Be3ZnSe4 [P-43m] | PET-OMAD-S (machine-learned potential) | formation energy referenced to the F-43m phases of ZnSe and BeSe 20.75 meV/atom